First-principles data

Within DFT-r2SCAN, F diffusing interstitially in lanthanum aluminate (rhombohedral, charge state -1) (remark: this method missed its lab check) is found to have an E_mig for diffusion in three dimensions of 0.78 eV.
Zn diffusing interstitially in yttrium fluoride (orthorhombic, charge state +2) was studied in DFT-HSE06 (remark: this method missed its lab check), where its energy barrier to migration along [0 1 0] equals 1.43 eV.